DFT results

wurtzite ZnO [P63mc], Ag on Zn's site next to Li on Zn's site, charge 0, spin 1, about Cs symmetry, nucleus: Zn with 4 O at 1.95 to 2.01 Å, 3.26 Å from the atom with the most spin / DFT-HSE06 (remark: the isotropic part lacks core polarization) / principal ⁶⁷Zn hyperfine value (smallest in size) -4.11 MHz / principal ⁶⁷Zn hyperfine value (middle in size) -5.76 MHz / principal ⁶⁷Zn hyperfine value (largest in size) -5.95 MHz
a-Al2O3/a-InGa3Zn2O8 stack, O atom (bonded to 1 Al at 1.74 Å, 1 Zn at 1.97 Å and 1 In at 2.18 Å; 3.1 Å from the defect's centre; 2.0 Å into the amorphous InGa3Zn2O8 from the interface) at an O vacancy with added S (charge 0; 0.6 Å into the amorphous Al2O3 from the interface) in a stack / HSE06 ΔSCF (remark: atoms' shifts narrowly missed their lab check; one small model of the interface; includes a wider rearrangement of the stack) / core-level O 1s binding-energy shift (relative to the mean line inside the amorphous InGa3Zn2O8 without the defect) -0.35 eV
rutile MgF2, point defect Ir_Mg, growth conditions chosen to minimise the dopant's formation energy, chemical potentials of 0 eV (Ir) and -7.32 eV (Mg) referenced to the elements / r2SCAN with HSE06 band edges (remark: the defect may not keep this charge in a larger cell; an unsure finite-size correction; not checked against measurements) / formation energy with Fermi level at valence band top (charge -4) 37.92 eV
F-terminated amorphous HfO2 (6.7 F nm⁻²), O atom (bonded to Mo, and to Hf of the surface; one of 2 alike) of intact adsorbed MoO2Cl2, θ = 0.84 nm⁻² / r2SCAN on r2SCAN+rVV10 geometries (remark: one small patch, and a learned potential made the glass; the surface is metastable, as it has a lower form; at best metastable, as a reacted form is lower) / Bader charge of O (ground state) -0.87 e
amorphous HfO2 on amorphous InGa3Zn2O8, Hf atom (bonded to 7 O at 2.00 to 2.44 Å; 3.0 Å from the defect's centre; 3.1 Å into the amorphous HfO2 from the interface) at an O vacancy (charge +2; 1.1 Å into the amorphous HfO2 from the interface) in a stack / HSE06 ΔSCF (remark: atoms' shifts narrowly missed their lab check; one small model of the interface; includes a wider rearrangement of the stack; the frozen core made Hf's shifts 21% too large in test molecules) / core-level Hf 4f binding-energy shift (relative to the same atom without the defect) 0.53 eV
initially bare Ir(111), after adsorbing 1.3 O per nm², reaction O(g) → O(surface), 0.76 nm² cell / r2SCAN+rVV10 (remark: this method missed its lab check) / mean reaction energy (from zero up to this coverage) -4.83 eV
ZB InP, nearest-neighbor Sn_In–Va_P pair, charge +1, spin 1/2, about Cs symmetry, nucleus: P with 3 In at 2.56 to 2.57 Å and 1 Sn at 2.61 Å, 4.91 Å from the atom with the most spin, mean of 2 alike / DFT-HSE06 (remark: this charge is never the stable one; the isotropic part lacks core polarization) / isotropic ³¹P hyperfine coupling a 123 MHz / axial ³¹P hyperfine coupling b (A∥ = a + 2b) 15.2 MHz
amorphous In-Zn mixed oxide with a molar In-to-Zn ratio of 5:1, O atom (neighbours Zn at 2.00 Å (which has 5 O), Zn at 2.02 Å (4 O), Zn at 2.16 Å (5 O), In at 2.18 Å (5 O); 2.75 Å from the defect) at an O vacancy (charge 0; the missing O was bonded to 3 In; nearest metals In at 1.8 Å, In at 1.9 Å, In at 2.2 Å, Zn at 3.4 Å and Zn at 3.5 Å), 1 eV broadening, energies calibrated against the measured ZnO peak / LAK with a full core hole on r2SCAN geometries (remark: such values missed their lab check; a learned potential made the glass; it may ionize in a larger cell; includes a lasting rearrangement of the glass) / onset of the O K-edge absorption (where the cross-section reaches 0.25 Mb) 531.44 eV / centroid of the O K-edge absorption (over 528 to 548 eV) 538.24 eV / peak energy of the O K-edge absorption (1st of 3 peaks) 534.3 eV / peak energy of the O K-edge absorption (2nd of 3 peaks) 537.5 eV / peak energy of the O K-edge absorption (3rd of 3 peaks) 541.5 eV
MoO2(acac)2 on Mo(110) bearing 4.6 H per square nanometre, 1.75 nm² cell, acac: acetylacetonate / rev-vdW-DF2 (remark: this method missed its lab check on clean surfaces; an adsorbed state may be short-lived) / change in adsorption energy from the clean surface (positive if weaker) 0.03 eV
HfO2 in the orthorhombic Pbcn structure with 12.5% Al on the cation sublattice and 3.12% charge-compensating vacancies on the O sublattice, epitaxial constraint: polar phase (001), biaxial strain 0%, orientation of lowest energy for this phase, 1 SQS, Hf28Al4O62 / r2SCAN+rVV10 (remark: not checked against measurements) / shortest edge of the pseudocubic cell 4.973 Å / middle edge of the pseudocubic cell 5.248 Å / longest edge of the pseudocubic cell 5.525 Å
bare β-Si3N4(0001), C atom (bonded to 3 H and C; 1.9 Å above the adsorbate-free surface's top heavy atom) of intact adsorbed Si(OEt)4, coverage 0.67 per nm² / PBEsol ΔSCF on r2SCAN+rVV10 geometries (remark: not checked against measurements; the surface is metastable, as it has a lower form; partly dissociated, with a bond stretched by over 18%) / core-level C 1s binding-energy shift (relative to C bonded to 3 H and C in gaseous Si(OEt)4) 0.51 eV
amorphous multicomponent oxide with In, Ga and Zn cations in a mole ratio of 2:3:1, Ga atom (bonded to 5 O; to 4 O without the defect; 3.73 Å from the defect) at an O vacancy with one H 2.9 Å away (charge -1; as H on metal; the missing O was bonded to 2 In and 2 Ga; the metals nearest to the vacant site are Zn at 0.9 Å, In at 2.2 Å, In at 2.4 Å, Ga at 2.6 Å and Zn at 3.4 Å) / LAK on r2SCAN geometries (remark: such values missed their lab check; a learned potential made the glass; metals trap two of the electrons, and in HSE06 such forms are almost never as stable as charge +1) / quadrupole coupling C_Q of ⁷¹Ga 17.5 MHz